{"compound": "MoSSe3Sn", "space_group": "Cm", "method": "rev-vdW-DF2", "E_form [eV/atom]": -0.38}
{"compound": "Co4GaY4", "space_group": "C2/m", "method": "r2SCAN meta-GGA", "E_form [eV/atom]": -0.18}
{"compound": "CuF6Sr2", "space_group": "Cmce", "method": "DFT (PBEsol)", "E_form [eV/atom]": -3.12}
{"compound": "C3In3Sc", "space_group": "P63/mmc", "method": "PET-OMat-S (machine-learned potential)", "E_form [eV/atom]": 0.54}